Computed values

trimethylindium on clean Re(0001), coverage 0.95 per nm², reacted: split into InCH3 (on Re) and 2 × CH3 (on Re), 2 In-C bonds opened; r2SCAN+rVV10; nonlocal dispersion term of the adsorption energy -0.74 eV
B2H6 adsorbed on bare θ-TaN(0001), ending in Ta, coverage 1.12 per nm², reacted: split into BH (on Ta), 3 × H (on Ta) and BH2 (on Ta), 5 B-H bonds opened; r2SCAN+rVV10 (remark: the surface is metastable, as it has a lower form); nonlocal dispersion term of the adsorption energy -0.40 eV
F₂ adsorption on Si₀.₅Ge₀.₅(100), each dimer OH-terminated at Si and H-terminated at Ge, in an alternating (zigzag) arrangement along the row, coverage 0.82 per nm², reacted: split into 2 × F (on Si), 1 F-F bond opened; r2SCAN+rVV10 (remark: one random arrangement of the alloy); nonlocal dispersion term of the adsorption energy -0.09 eV
SiH₃(NiPr₂)* on rutile SnO₂(110) fluorinated with 4.7 on-top and 4.7 bridging F per nm², coverage 0.78 per nm², intact; r2SCAN+rVV10 (remark: the gap nearly closes, so it's sensitive to the cell and method; at best metastable, as a reacted form is lower in r2SCAN+rVV10); nonlocal dispersion term of the adsorption energy -0.48 eV
trimethylindium on clean Cu(110), coverage 0.93 per nm², reacted: split into InCH3 (on Cu) and 2 × CH3 (on Cu), 2 In-C bonds opened; r2SCAN+rVV10; nonlocal dispersion term of the adsorption energy -0.56 eV